Formula, Case, Theory, Remark, ΔRA relative to the clean boundary [fΩ m²], Specific resistance (resistance × area) [fΩ m²], "⟨R⟩, average electron reflection probability [%]", Landauer conductance per unit area [×10¹⁵ S/m²]
W at the Σ19 symmetric tilt GB with boundary plane (116) and tilt axis [1-10] in bcc Mo, "substituting for Mo, 1.63 solute atoms per nm²", LAK + Landauer transport, the same calculation in r2SCAN missed its lab check on pure metals' clean boundaries; the solute hardly binds there; the solute's site lies off the boundary plane; may not be converged, 0.016, 0.913, 52.1, 0.5705